compound; space group; functional; volume [Å³/atom]
HgPtO2; #12; r2SCAN+rVV10; 15